The reaction O-Fe(C5H5)* + NH3 → O-Fe(NH2)* + CpH (co-reactant's ligand exchange; following O-H* + FeCp2 → O-Fe(C5H5)* + CpH; the grafted Fe is bonded to one O and one OH of the surface) on hydroxylated α-cristobalite SiO₂(101) with 4.9 single silanols per nm² (1.63 nm² cell) was studied in transition-state theory on HSE06-D3(BJ)//r²SCAN+rVV10 (remark: r2SCAN+rVV10 missed its lab check on barriers; a lower path may exist; the products lie above the transition state), where its lg(k/s⁻¹), adsorbed state → TS, at 400 °C equals 1.8. The etch step (*Ge)2(*GeH)Ge(OH) + HF(g) + HF(g) → (*Ge)2GeF(OH) + *GeH2 + HF(g) (HF breaking the Ge-Ge dimer bond, with a second HF as the proton's relay) on Ge(100)-(2×1) fully covered by OH–Ge–Ge–H dimers, all oriented the same way within the row (at the Ge that starts bonded to O at 1.80, Ge at 2.44, Ge at 2.45 and Ge at 2.51 Å, whose 2.51 Å bond breaks, 1.28 nm² cell) was studied in transition-state theory on HSE06-D3(BJ)//r²SCAN+rVV10 (remark: r2SCAN+rVV10 missed its lab check on barriers; the relay never takes the proton), where its log₁₀[k(25 °C)/s⁻¹] for reaction from the adsorbed complex equals -16.4, its log₁₀[k(250 °C)/s⁻¹] for reaction from the adsorbed complex equals -3.4 and its log₁₀[k(600 °C)/s⁻¹] for reaction from the adsorbed complex equals 3.6. Within transition-state theory on rev-vdW-DF2//r²SCAN+rVV10, the reaction SiH2Cl* → SiHCl* + H* (decomposition of an adsorbed fragment; the group's H moves to a surface Si atom that is three or more bonds from its site, and its Si atom bonds to a surface Si atom that is two bonds from its site) at the two atoms of one dimer (Si-SiH2Cl and Si-Cl) on otherwise adsorbate-free Si(001)-2×1 at +3.0% in-plane strain (2.51 nm² cell) (remark: r2SCAN+rVV10 missed its lab check on barriers; a bare dimer is flat rather than buckled in some state; a lower path may exist; on this stretched face a flat dimer may be lower; the reference surface relaxed to a lower form) is found to have a base-10 logarithm of the barrier-crossing rate constant in s⁻¹ at 400 °C of 3.3, a base-10 logarithm of the barrier-crossing rate constant in s⁻¹ at 600 °C of 5.6, a base-10 logarithm of the barrier-crossing rate constant in s⁻¹ at 800 °C of 7.0 and a base-10 logarithm of the barrier-crossing rate constant in s⁻¹ at 1000 °C of 8.0.